DFT results

NbNi4Pd [F-43m] | r²SCAN | volume per atom: 12.1 A^3/atom
Ba3Pd2O7 [I4/mmm] | r²SCAN | volume per atom: 14.6 A^3/atom
Tl5AgI4Br2 [Amm2] | r2SCAN+rVV10 | volume per atom: 40.7 A^3/atom
Mn4B3 [Pnma] | r²SCAN | volume per atom: 8.9 A^3/atom
Sr2CaNpN4 [Fmm2] | r²SCAN | volume per atom: 16.4 A^3/atom
Ba3Al2Si4 [C2/m] | r²SCAN | volume per atom: 26.8 A^3/atom
Nd3EuO4Cl4 [Pmm2] | r²SCAN | volume per atom: 18.4 A^3/atom
CoFe2Se4 [Cm] | r²SCAN | volume per atom: 17.9 A^3/atom
Ca5MgGa6 [Immm] | r²SCAN | volume per atom: 23.2 A^3/atom
Y6CuAu5 [Cmmm] | r²SCAN | volume per atom: 22.7 A^3/atom
MgPd3Zn3 [R-3m] | r²SCAN | volume per atom: 15.8 A^3/atom
CuCoF5 [C2/c] | r2SCAN+U | volume per atom: 12.5 A^3/atom